{"formula": "dried amorphous SiO2 with strained, exposed Si sites and 1.4 free OH/nm²", "case": "gain peak (mostly the antisymmetric C-H stretch of CH3 bonded to Si) in the infrared difference spectrum (after less before, reacting groups only, field normal to the surface, 20 cm-1 line width) of the step O-H* + SiMe3(NMe2) → O-SiMe3* + HNMe2, 1.5 nm² surface cell", "xc": "r2SCAN+rVV10", "remark": "not checked against measurements; one small patch, and a learned potential made the glass; the product may have lower forms", "IR intensity gain per cell, expressed as a single line of equal peak height [km/mol]": 7.2}
{"formula": "otherwise H-covered Si(110)", "case": "gain peak (mostly the symmetric Ge-H stretch of GeH3 bonded to Si) in the infrared difference spectrum (after less before, reacting groups only, field normal to the surface, 20 cm-1 line width) of the step GeH4(g) → GeH3* + H* (at two bonded surface atoms (bare Si and bare Si)), 1.3 nm² cell", "xc": "r2SCAN+rVV10", "remark": "not checked against measurements; this method's intensities are noisy on Si and Ge, and weak ones by twofold or more; the product may have lower forms", "IR intensity gain per cell, expressed as a single line of equal peak height [km/mol]": 43}
{"formula": "β-Si3N4(0001) with 6.0 NH2 and 6.0 NH per nm²", "case": "gain peak (mostly the N-H stretch of weakly hydrogen-bonded NH bonded to two Si) in the infrared difference spectrum (after less before, reacting groups only, field normal to the surface, 20 cm-1 line width) of the step N-H* + Si(nPr)Cl3 → N-Si(nPr)Cl2* + HCl, 1.5 nm² cell", "xc": "r2SCAN+rVV10", "remark": "not checked against measurements; the product may have lower forms", "IR intensity gain per cell, expressed as a single line of equal peak height [km/mol]": 13}